{"compound": "cubic indium sesquioxide", "system": "Ga–Ga defect pair (Ga_In–Ga_In), charge +1, spin 1/2, on the In site with 6 O at a mean 2.18 Å and the In site with 6 O at a mean 2.19 Å, about C1 symmetry, nucleus: In with 6 O at 2.09 to 2.32 Å, 4.85 Å from the atom with the most spin", "method": "PBEsol on HSE06 geometries", "e²Qq/h of ¹¹⁵In [MHz]": -186, "site spin magnetisation (Voronoi-cell integration) [electrons]": 0.001}